Simulation summary

1. KCuZrTe3 (Cmcm, no. 63): HSE06 calculated direct band gap 0.17 eV
2. KAgSc2S4 (R3m, no. 160): r2SCAN calculated direct band gap 2.13 eV